Calculated properties

| formula | space group | system | functional | result | measured |
|---|---|---|---|---|---|
| Co5 Eu1 P3 | Cmcm | - | DFT-PBE | ΔHf -0.7 eV/atom | - |
| Cl6 Fe2 Rb1 | P3m1 | - | r2SCAN+U | volume per atom 29 A^3/atom | - |
| B1 Co1 V1 | P-62m | - | DFT-PBE | ΔHf -0.5 eV/atom | - |
| Fe2 H6 N2 O3 | R32 | - | DFT-r2SCAN | volume per atom 10 A^3/atom | - |
| LiLu2NbO6 | Pmn21 | no spin | DFT-r2SCAN | ΔHf -3.3 eV/atom | - |
| iron phosphate | Cmcm | - | DFT-HSE06 | calculated direct band gap 3.45 eV; crystallographic density Dx 3.84 g/cm3 | density 3.84 g/cm³ (FePO4-II (high-pressure phase)) |
| KMnVO4 | Cmcm | - | r2SCAN+U | net magnetization 0.0 Bohr magnetons per atom | - |
| K2 Ni1 Se2 | Ibam | - | DFT-r2SCAN | crystallographic density Dx 3.42 g/cm3; energy above the convex hull of competing phases 7 meV atom⁻¹; crystal binding energy relative to isolated atoms 3.24 eV/atom | - |